Q: What does optB88-vdW give for ordered WPbS2.5Se1.5 (P3m1) (on the lattice of W2Sn2S5Se3) (remark: doubtful: a control may not isolate what it is meant to, or may not be quite as described)?
A: The electronic DOS in a window of about ±0.4 eV centered on the Fermi energy is 0.557 states/eV per atom.

Q: What does DFT-LDA give for NbMn8Co3 (P3m1)?
A: The electronic DOS in a window of about ±0.4 eV centered on the Fermi energy is 1.390 states/eV per atom, the spin polarisation in the vicinity of the Fermi level is 4.71 % and the maximum local spin moment is 1.051 μB.

Task: estimate the LDA+SOC result for NbW2MoTe8 (P3m1).
Answer: electronic DOS in a window of about ±0.4 eV centered on the Fermi energy 0.332 states/eV per atom

Q: What does DFT (PBEsol) give for Fe1 Pt2 (I41/amd) (remark: not the ground state)?
A: The electronic DOS in a window of about ±0.4 eV centered on the Fermi energy is 1.060 states/eV per atom and the maximum local spin moment is 3.036 μB.

Q: What does TASK give for Ge5 Te6 (R-3m)?
A: The electronic DOS in a window of about ±0.4 eV centered on the Fermi energy is 0.409 states/eV per atom.

Task: estimate the DFT (PBEsol) result for Ag1 Al1 Mo8 Nb4 Ti2 (C2/m) (+1.6% uniaxial strain along [100], other dimensions held).
Answer: electronic DOS in a window of about ±0.4 eV centered on the Fermi energy 0.991 states/eV per atom, strain energy Es 3.904 meV per atom and tension-positive uniaxial stress 4.879 GPa

Task: estimate the r2SCAN meta-GGA result for Mo2NbW5 (Cmmm) (on the lattice of Ta2NbW5).
Answer: electronic DOS in a window of about ±0.4 eV centered on the Fermi energy 0.441 states/eV per atom, Voigt–Reuss–Hill shear modulus 124.5 GPa, VRH Young's modulus 321.3 GPa, ν_VRH 0.290, polycrystalline P-wave velocity 5.278 km/s and S-wave velocity of the polycrystalline material 2.870 km/s

Task: estimate the r2SCAN+D3(BJ) result for ordered Zr0.2Ti0.8Se2 (P-3m1) (on the lattice of ZrTi4S10).
Answer: electronic DOS in a window of about ±0.4 eV centered on the Fermi energy 0.286 states/eV per atom, Voigt–Reuss–Hill shear modulus 43.48 GPa, VRH Young's modulus 109.2 GPa, elastic stiffness constant C11 156.6 GPa, elastic stiffness constant C12 43.25 GPa and elastic stiffness constant C13 39.85 GPa